Simulation summary

Compound, Symmetry, Functional, Result
sodium ruthenium iridium oxide Na4RuIrO6, #5, r2SCAN+rVV10, maximum site-projected spin moment 1.674 μB
Ta2Mo2GeSi7, #99, PET-MAD-S 1.6 (machine-learned potential), Voigt–Reuss–Hill shear modulus 156.7 GPa; Young's modulus (Voigt–Reuss–Hill average) 360.4 GPa; elastic constant C11 312.5 GPa; elastic constant C12 116.4 GPa; elastic constant C13 65.21 GPa; elastic constant C33 429.8 GPa